{"formula": "CoCu", "sg": "Cmmm, no. 65", "case": "at 10 GPa", "xc": "r²SCAN", "density of states within about 0.2 eV of the Fermi level [states/eV per atom]": 0.667, "mean Fermi velocity [10⁵ m/s]": 4.352, "spin polarisation near the Fermi level [%]": -59.34, "largest spin moment on one atom [μB]": 1.809}
{"formula": "Sn₂Hg₂Se₃Te", "sg": "Pmmm, no. 47", "xc": "DFT-LDA", "density of states within about 0.2 eV of the Fermi level [states/eV per atom]": 0.281}
{"formula": "Sr₂RuSnO₆", "sg": "I4/m, no. 87", "xc": "GGA-PBE", "density of states within about 0.2 eV of the Fermi level [states/eV per atom]": 0.483, "spin polarisation near the Fermi level [%]": -99.82, "largest spin moment on one atom [μB]": 1.346}
{"formula": "NaHMn₂O₅", "sg": "Cm, no. 8", "xc": "BLYP", "remark": "not the ground state", "density of states within about 0.2 eV of the Fermi level [states/eV per atom]": 0.234, "spin polarisation near the Fermi level [%]": 33.70, "largest spin moment on one atom [μB]": 2.833}
{"formula": "cubic ZrN", "xc": "AM05", "density of states within about 0.2 eV of the Fermi level [states/eV per atom]": 0.319, "mean Fermi velocity [10⁵ m/s]": 10.62}
{"formula": "TaWMo₂", "sg": "Cmm2, no. 35", "xc": "WC", "density of states within about 0.2 eV of the Fermi level [states/eV per atom]": 0.435, "mean Fermi velocity [10⁵ m/s]": 7.106}
{"formula": "TaRu₂", "sg": "Fd3̄m, no. 227", "xc": "r²SCAN", "density of states within about 0.2 eV of the Fermi level [states/eV per atom]": 1.179}
{"formula": "CoAl", "sg": "R3̄m, no. 166", "case": "-0.75% uniaxial strain along [11-20]", "xc": "GGA-PBE", "density of states within about 0.2 eV of the Fermi level [states/eV per atom]": 0.872, "mean Fermi velocity [10⁵ m/s]": 3.516, "spin polarisation near the Fermi level [%]": -29.01, "largest spin moment on one atom [μB]": 0.676}